Simulation summary

Crystal; Symmetry; Case; Functional; Surface energy [J/m²]; measured
TiO2(B); C2/m; (100) surface, 11.7 Å film; Buckingham (force field); 1.20; TiO2 (rutile, P42/mnm): mean surface energy = 2.2 J/m² (anhydrous surface)
orthorhombic NbMo(010) surface; Cmmm; 9.2 Å thick layer; PET-OMat-S (machine-learned potential); 2.38; -